DFT-PBE predicts that monoclinic Sr2RuSnO6 [C2/m] (+2% biaxial strain in the (100) plane) has a DOS within ~0.2 eV of E_F of 0.509 states/eV per atom, a spin polarization near the Fermi level of -99.89 %, a maximum atom-resolved spin moment of 1.403 Bohr magnetons, an elastic strain energy of 8.666 meV per atom and an average of the two in-plane principal stresses (tension taken as positive) of 5.308 GPa.